Simulation summary

Q: What does PET-OMat-S (machine-learned potential) give for orthorhombic Hf6Nb2VIn3 (Cmmm, orthorhombic)?
A: The bulk modulus is 106 GPa.